DFT results

Q: What does r²SCAN give for an O vacancy with added H near the interface of amorphous La2O3 on amorphous SiO2 (6.1 Å into the amorphous La2O3 from interface 1) (remark: one site in one model; includes a wider rearrangement of the stack; not checked against measurements)?
A: The binding energy of H relative to interstitial H at 5.5 Å into the amorphous La<sub>2</sub>O<sub>3</sub>, positive for bound, E<sub>F</sub> at the a-La<sub>2</sub>O<sub>3</sub> CBM is -1.24 eV.